crystal & symmetry & system & functional & remark & result & observed \\
\hline
Ta8Co & I4/mmm & (110) surface, 13.5 Å film & PET-OMat-S (machine-learned potential) & - & surface energy 2.44 J/m2 & - \\
beta-RbCrCl3 & - & - & GAM & not the ground state & largest spin moment on one atom 3.785 μB & - \\
trigonal TaW3S7Te & P3m1, #156 & point defect Br(S) (site 4 of 7), sublattice concentration 1/28 & r2SCAN+rVV10 & - & density of states within about 0.4 eV of the Fermi level 0.272 states/eV per atom & - \\
cubic MoPd12 intermetallic & Im-3, #204 & (0 0 1)-oriented surface, 7.3 Å thick film & HSE06 & - & density of states within about 0.2 eV of the Fermi level 0.499 states/eV per atom & - \\
monoclinic SnSSe & C2/m, #12 & 2D sheet, 2 ML & HSEsol & - & electron affinity 5.14 eV & - \\
wadsleyite (Mg2SiO4) & Imma & Fe substituting for Mg (site 2 of 3), 1 in 16 & r2SCAN+rVV10 & doubtful & calculated widest gap near the Fermi level 1.516 eV & undoped Mg2SiO4 (forsterite, olivine, Pnma): band gap = 8.8 eV (approximate) \\
cubic NbW2Mo intermetallic & Fm-3m, #225 & (1 1 0)-oriented surface, 6.7 Å thick film & HSE06 & - & work function 4.78 eV & - \\
Co2PtSi2 (cobalt platinum silicide) & - & thin film exposing the (100) face, ~13 Å thick, indexed on the ordered crystal's axes & r2SCAN & - & density of states within about 0.2 eV of the Fermi level 0.699 states/eV per atom & - \\
hexagonal W2MoCrN4 (tungsten molybdenum chromium nitride) & P-62m, #189 & - & PET-OMat-S (machine-learned potential) & - & volume 9.7 Å³/atom & - \\
hexagonal U2Ni3Al intermetallic & P6_3/mmc, #194 & - & r2SCAN & doubtful & volume 15.1 Å³/atom & - \\
In8S11Br & - & 2D sheet & r2SCAN & - & calculated widest gap near the Fermi level 2.050 eV; calculated gap between filled and empty levels 0.000 eV & - \\
tetragonal Mg2TiIr5B2 (magnesium titanium iridium boride) & P4/mbm, #127 & point defect Zr(Ti), sublattice concentration 1/4 & BEEF-vdW & doubtful & density of states within about 0.4 eV of the Fermi level 0.231 states/eV per atom & - \\